| Crystal | Space group | Theory | Remark | Formation energy referenced to the F-43m phases of HgSe and HgTe [meV/atom] |
|---|---|---|---|---|
| Hg₄TeSe₃ | P-43m, #215 | r²SCANh | doubtful: it includes the strain energy of another functional's geometry | 7.933 |